Calculated properties

DFT (r2SCAN) run on Sc2MnNi2 in C2/m, Fe at the Ni position, 1/12 substitution (remark: doubtful) finished: substitution energy E_sub = 1.06 eV
DFT (r2SCAN) run on HfTiMo2N4 in C2/m, (010) surface, 5.8 Å film finished: average DOS within approximately ±0.2 eV of the Fermi level = 0.400 states/eV per atom
PBEsol+DMFT run on GdPd2Si in Pnma (remark: 4f levels left out) finished: calculated bandgap energy = 0.00 eV
DFT (LDA) run on Ga4Al2P4SbAs in Cmmm (remark: doubtful: it includes the strain energy of another functional's geometry) finished: energy relative to the composition-weighted average of Ga2AlP2As and Ga2AlP2Sb in their I4/mmm forms = 7.088 meV per atom
DFT-PBEsol run on PtAuAg2 in Pmm2, (110) slab, 6.9 Å thick layer finished: γ_surf = 1.19 J/m2
DFT (r2SCAN) run on BaAgCuSb2, (100)-cut slab, around 7 Å in thickness, indices relative to the ordered structure's axes, outermost Cu exchanged for Au finished: average DOS within approximately ±0.2 eV of the Fermi level = 0.343 states/eV per atom
DFT-PBEsol run on TlGeSbBr6 in P312, neutral Br interstitial, 27-atom cell, chemical potentials of the pure elements finished: formation enthalpy = 0.59 eV
DFT-PBEsol run on TaW4Mo in P2_1/m, (010) slab, 8.9 Å thick layer finished: E_vac − EF = 4.79 eV